Simulation summary

At the DFT-PBEsol level, the band of the rock of CH3 bonded to N (mixed with the antisymmetric N-C stretch of CH3 bonded to N; the 2nd highest in wavenumber of 3 such; 8 modes per cell) at the reacting site after the step Zn-O-H* + Hf(NMe2)4 → Zn-O-Hf(NMe2)3* + HNMe2 (earlier: ZnMe2 binds at O-H and loses Me as CH4, then H2O replaces the grafted group's Me with OH, releasing CH4) on alpha-cristobalite SiO2 (101) surface carrying 4.9 × 10¹⁴ single silanols/cm² (1.6 nm² cell) (remark: not checked against measurements; the product may have lower forms; rough, from few k-points) shows an IR intensity per cell summed over both in-plane directions of 17 km/mol.